First-principles data

Compound & Symmetry & Functional & Formation energy [eV per atom] \\
\hline
Y2CF2 & P63mc & DFT (r2SCAN) & -2.66 \\
SnGe$_2$O$_6$ & P321 & DFT (r2SCAN) & -1.82 \\
AgTaO3 & R-3c & DFT (r2SCAN) & -2.23 \\
HfLu$_2$S$_5$ & C2/m & r2SCAN+rVV10 & -2.10 \\